First-principles data

Compound & Space group & System & Method & Remark & Result \\
\hline
nickel monoaluminide & No. 221 & H bound to the Ni vacancy, H at a site neighboring 1 Ni & r2SCAN & rough, from a coarse k-mesh & relaxation volume -1.0 Å³ \\
bare RuAl(110) & - & C atom (in C10H9Ru; bonded to H and 2 C, and to Ru of the surface) of reacted RuCp2 (split into C10H9Ru (on Al and Ru) and H (on Ru)), coverage 1.00 per nm² & r2SCAN on r2SCAN+rVV10 geometries & other products may be lower & Bader charge of C (ground state) -0.11 e; Bader charge of C (with the core hole, counting its charge) -1.15 e; adsorbate's gain of Bader electrons with the core hole (which overstates the charge transfer) 0.89 \\
wurtzite beryllium monoxide & No. 186 & P_i defect, in the most stable geometry along its diffusion pathway & PBEsol & a rival form or path lies close; not checked against measurements & lowest principal value of the elastic dipole (positive if it expands the crystal) (charge -1, Fermi level at the valence band top) 22.5 eV; middle principal value of the elastic dipole (positive if it expands the crystal) (charge -1, Fermi level at the valence band top) 38.5 eV; highest principal value of the elastic dipole (positive if it expands the crystal) (charge -1, Fermi level at the valence band top) 39.0 eV \\
Σ19 (116)[1-10] symmetric tilt grain boundary in CsCl-type RhAl & - & - & RPBE & not checked against measurements & grain boundary energy 1.125 J/m² \\
OH-terminated a-MoO3 (4.1 OH/nm²) as a model for molybdenum native oxide & - & reaction C3H9OSi* + H2O → C3H10OSi + OH* at a full inhibitor layer of (dimethylamino)trimethylsilane (bound by SiMe3(NMe2) + H* → SiC3H9* + C2H7N; 2.7 per nm²), 1.46 nm² supercell & r2SCAN+rVV10 & this method missed its lab check on layers' densities and losses; one patch of a glass that a learned potential made & reaction energy (from the separated reactants to the adsorbed products) -0.07 eV; reaction energy (from the separated reactants to the separated products) 0.73 eV; desorption energy of the gaseous product 0.80 eV \\
the first transition state in the aqueous cleavage of the Ti-N bond of Ti(OH)3-NHTi(OH)3 (a cluster model of the oxidised surface of a nitride of Ti) by NH3 & - & 3 further explicit waters, etchant at 1 mol/L, a path on which the metal first binds the new group; at this point: Ti-N forms & ωB97M-V/SMD//B3LYP-D4 & - & Ti-N Wiberg bond order (bond to the leaving group) 0.58; intrinsic atomic orbital charge on the central Ti 1.49 e; intrinsic atomic orbital charge on the leaving N -0.96 e; Ti-N Wiberg bond order (forming bond) 0.06 \\
clean TiN (100) facet & - & reaction MoCp2H2 → MoH2(C5H5)* + C5H5* (MoCp2H2 = bis(cyclopentadienyl)dihydridomolybdenum) at a full inhibitor layer of butanethiol (bound by BuSH → C4H9S* + ½ H2; 5.6 per nm²), 1.78 nm² supercell & rev-vdW-DF2//r2SCAN+rVV10 & not checked against measurements; from a constrained structure, not a true saddle; the inhibitors move aside, over an unknown barrier; the reference layer relaxed to a lower form & transition-state energy (relative to the separated reactants) 7.72 eV; activation barrier (from the adsorbed state) 8.07 eV; shift of the transition-state energy by the inhibitor (inhibited less uninhibited surface, each at its best site) 9.40 eV \\
gas-phase dissociative ionization e⁻ + SbH2(iPr) → SbH(iPr)⁺ (rearranged) + H + 2 e⁻ & - & - & B2GP-PLYP-D3(BJ)//ωB97X-D3(BJ) & not checked against measurements & thermochemical threshold energy at 0 K 10.31 eV \\
N on O's site in amorphous In-Ga-Zn oxide (In:Ga:Zn = 1:2:1) & - & at an O site originally bonded to Ga at 1.84 Å, Zn at 1.92 Å, In at 2.10 Å & r2SCAN & a learned potential made the glass; not checked against measurements, and a related check on crystals missed; one site in one model; includes a lasting rearrangement of the glass & transition level above valence band (+1/-1) 0.82 eV \\
non-crystalline In–Ga–Zn oxide with [In]:[Ga]:[Zn] = 3:1:1 & - & In atom (neighbours O at 2.06, 2.13, 2.16, 2.19 and 2.22 Å; nearest metal In at 3.22 Å; 2.58 Å from the defect) at an O vacancy holding one H (charge 0; as H on metal; the missing O was bonded to 4 In; nearest metals In at 2.1 Å, In at 2.1 Å, In at 2.6 Å, In at 2.6 Å and In at 2.9 Å) & r2SCAN & not checked against measurements; a learned potential made the glass; it may ionize in a larger cell; this method's Ga and In couplings were 30 to 70% too small in two measured radicals; the isotropic part lacks core polarization; this form is never the stable one in HSE06 & isotropic ¹¹⁵In hyperfine coupling 293 MHz; principal ¹¹⁵In hyperfine value (smallest in size) 279 MHz; principal ¹¹⁵In hyperfine value (middle in size) 282 MHz; principal ¹¹⁵In hyperfine value (largest in size) 319 MHz \\
the reaction WO2I2* → WO2I* + I* on Si-terminated tetragonal WSi2(112) & - & - & optB88-vdW//rev-vdW-DF2 & this method puts whole depositions too far uphill; the surface itself rearranges & reaction energy (each species adsorbed separately) -0.86 eV \\
water attack on GeH3-H with Ge–H bond rupture in aqueous media & - & adduct-free direct route in pure H₂O, 3 explicit waters in addition to the reactants & DLPNO-CCSD(T)/CBS//B3LYP-D4 plus ωB97M-V/SMD solvation & this method missed its lab check & Gibbs energy of the reactant complex relative to the separated reactants (25 °C) 19.6 kJ/mol; Gibbs energy of the transition state relative to the separated reactants (Ge-O forms, Ge-H breaks and 4 H transfers, 25 °C) 208.4 kJ/mol; Gibbs energy of the product complex relative to the separated reactants (25 °C) 18.8 kJ/mol \\